- Y₂NbPt₃Si₄ in P4̄m2, tetragonal: r²SCAN magnetic moment per atom 0.00 Bohr magnetons per atom
- Ca2Ga in Pnma: r²SCAN principal component of the electric field gradient at the gallium site 7.35 ×10²¹ V/m², (Vxx − Vyy)/Vzz at the Ga site 0.56, Ga quadrupolar coupling magnitude 30.4 MHz, maximum gallium nuclear quadrupole resonance (NQR) frequency 16.0 MHz
- Ca2ZnP2 in P63/mmc: r²SCAN formation energy from the elements -1.09 eV atom⁻¹
- CuBeGaSe₃ in Cm, monoclinic: GW (G0W0 from r²SCAN) quasiparticle renormalization factor Z at the VBM 0.73, CBM quasiparticle weight Z 0.80
- SrAu₂In in R3̄m, rhombohedral: r²SCAN imaginary dielectric function ε2 (interband only) at 3 eV 6.7, imaginary dielectric function ε2 (interband only) at 5 eV 4.1
- C₁₃H₁₅ClN₄O₃ in P1, triclinic: HSE06 computed Eg 4.57 eV
- Ti2Si in Pnma: r²SCAN maximum spin moment within an atomic sphere 0.39 Bohr magnetons, average spin splitting in the highest 1 eV of occupied states 0.036 eV, average spin splitting in the lowest 1 eV of unoccupied states 0.045 eV, energy change from the most favourable altermagnetic order to the most favourable competing order -0.4 meV per magnetic atom
- La2Pd2Pt4P in I4/mmm: r²SCAN density ρ 12.7 g/cm3